Simulation summary

At the r²SCAN level, SSeTe2Zn4 (Aem2, No. 39) shows an E − E(I-4 ordering) of 1.070 meV atom⁻¹. At the r²SCAN level, Cd4Po2SSe (Ama2, No. 40) shows an E − E(I-4 ordering) of 11.70 meV atom⁻¹. At the sX-LDA level, AgAl2CuTe4 (Ama2, No. 40) (remark: doubtful: it includes the strain energy of another functional's geometry) shows an E − E(I-4 ordering) of 74.38 meV atom⁻¹. According to HSEsol, CdHgS4Zn2 (Ama2, No. 40) (remark: doubtful: it includes the strain energy of another functional's geometry) has an E − E(I-4 ordering) of 14.94 meV atom⁻¹. According to HSE, Ag2AlTe4Zn (Aem2, No. 39) (remark: doubtful: it includes the strain energy of another functional's geometry) has an E − E(I-4 ordering) of 7.453 meV atom⁻¹. At the GGA-PBEsol level, AsAu4K2P (C2, No. 5) (C2 order) shows an E − E(I-4 ordering) of 3.571 meV atom⁻¹. At the r²SCAN level, Al4SSeSi2 (I-42m, No. 121) shows an E − E(I-4 ordering) of 15.81 meV atom⁻¹. According to WC, AgIn2NaSe4 (Aem2, No. 39) (remark: doubtful: it includes the strain energy of another functional's geometry) has an E − E(I-4 ordering) of 41.00 meV atom⁻¹. At the r²SCAN level, As4MgSn2Zn (Aem2, No. 39) shows an E − E(I-4 ordering) of 24.11 meV atom⁻¹. At the HSE level, Ag2InSbSe4 (Aem2) shows an E − E(I-4 ordering) of -25.16 meV atom⁻¹. According to r²SCAN, AgIn2LiSe4 (Aem2, No. 39) has an E − E(I-4 ordering) of 40.48 meV atom⁻¹. At the HSE level, CsO4Rb2Re (I-42m, No. 121) (remark: doubtful: it includes the strain energy of another functional's geometry) shows an E − E(I-4 ordering) of -8.121 meV atom⁻¹. According to HSE, CuGaHg2Se4 (Aem2, No. 39) (remark: doubtful: it includes the strain energy of another functional's geometry) has an E − E(I-4 ordering) of 7.680 meV atom⁻¹. According to GFN1-xTB (tight binding), C4Ge2SiSn (I-42m, No. 121) has an E − E(I-4 ordering) of -9.585 meV atom⁻¹. According to PET-OMat-S+D3(BJ) (machine-learned potential), AgIn2LiTe4 (Fmm2, No. 42) has an E − E(I-4 ordering) of 4.744 meV atom⁻¹.